First-principles data

- LiMgPtAl intermetallic (space group F-43m), (110)-oriented surface: DFT-r2SCAN surface formation energy 1.20 J/m^2
- Co4Ni5 (space group I4/mmm), (110) surface: DFT-r2SCAN surface formation energy 2.52 J/m^2
- LaNi2GeSb(113) slab (space group P4/nmm), treated as non-magnetic: DFT-r2SCAN surface formation energy 1.24 J/m^2
- Y4N3S(01-15) slab (space group R-3m): DFT-r2SCAN surface formation energy 1.28 J/m^2
- P2Te2O9(131) slab (space group Cc): DFT-r2SCAN surface formation energy 0.75 J/m^2
- Cu2MoBr6 (space group R-3), (01-15) surface: r²SCAN+rVV10 surface formation energy 0.16 J/m^2
- MgSnBi2 (space group I-42d), (114) surface: r²SCAN+rVV10 surface formation energy 0.54 J/m^2
- Cs3Mo2Cl9 (cesium molybdenum chloride) (space group P6_3/mmc), (21-30)-oriented surface: r²SCAN+U+rVV10 surface formation energy 0.22 J/m^2
- CoZr15O32 (cobalt zirconium oxide) (space group P1), (110)-oriented surface: DFT-r2SCAN surface formation energy 1.37 J/m^2
- CaPd4P3 (calcium palladium phosphide) (space group Pnma), (100)-oriented surface: DFT-r2SCAN surface formation energy 0.61 J/m^2
- ZrRhCu2 intermetallic (space group I4/mmm), (112)-oriented surface: r²SCAN+rVV10 surface formation energy 2.10 J/m^2
- Li2BaAu3 (space group Cmcm), (110) surface: DFT-PBEsol surface formation energy 0.61 J/m^2
- Fe3Al2Si (iron aluminum silicide) (space group P-3m1), (0001)-oriented surface: DFT-r2SCAN surface formation energy 1.91 J/m^2
- CoRu3 intermetallic (space group P-6m2), (10-10)-oriented surface: DFT-r2SCAN surface formation energy 2.71 J/m^2
- Ba3Zn2Al (space group C2/c), (010) surface: DFT-r2SCAN surface formation energy 0.37 J/m^2
- Ta2NbRe intermetallic (space group Fm-3m), (111)-oriented surface: DFT-r2SCAN surface formation energy 3.13 J/m^2
- YZrRu2 intermetallic (space group P4/mmm), (212)-oriented surface: DFT-PBEsol surface formation energy 2.16 J/m^2
- TlBrF(110) slab (space group Pm): r²SCAN+rVV10 (remark: may be polar) surface formation energy 0.32 J/m^2
- Bi6MoO12 (bismuth molybdenum oxide) (space group R-3), (21-31)-oriented surface: DFT-r2SCAN (remark: perhaps lowered by a distortion) surface formation energy 0.42 J/m^2
- CeIn2Bi intermetallic (space group P4/mmm), (212)-oriented surface: DFT-r2SCAN surface formation energy 0.62 J/m^2
- Ba4Zr3O10 (barium zirconium oxide) (space group I4/mmm), (001)-oriented surface: DFT-r2SCAN surface formation energy 0.58 J/m^2
- Zn15PbGe16As8P24(1-21) slab (space group P1): DFT-r2SCAN surface formation energy 0.81 J/m^2
- Mg4Te3S(010) slab (space group Pmm2): r²SCAN+rVV10 surface formation energy 0.49 J/m^2
- YGa2 intermetallic (space group P6/mmm), (0001)-oriented surface: r²SCAN+rVV10 surface formation energy 1.80 J/m^2
- chalcopyrite-type ZnSnSb2(114) slab: DFT-r2SCAN (remark: may be polar) surface formation energy 0.61 J/m^2
- V20Si4C7As(221) slab (space group Cmm2): DFT-r2SCAN surface formation energy 2.67 J/m^2
- ErIrP (erbium iridium phosphide) (space group Pnma), (001)-oriented surface: DFT-r2SCAN surface formation energy 1.34 J/m^2
- Ge2Te3(10-13) slab (space group P-31m): DFT-r2SCAN surface formation energy 0.11 J/m^2
- ErPd3S4 (erbium palladium sulfide) (space group Pm-3n), (211)-oriented surface: RPBE surface formation energy 0.48 J/m^2
- FeGeSi30 (space group P1), (21-1) surface, no spin: DFT-r2SCAN (remark: may be polar) surface formation energy 1.52 J/m^2
- ZrSeS(01-13) slab (space group P3m1): r²SCAN+D4 surface formation energy 0.42 J/m^2
- Ba4H6O(111) slab (space group P4_2/nmc): DFT-r2SCAN surface formation energy 0.42 J/m^2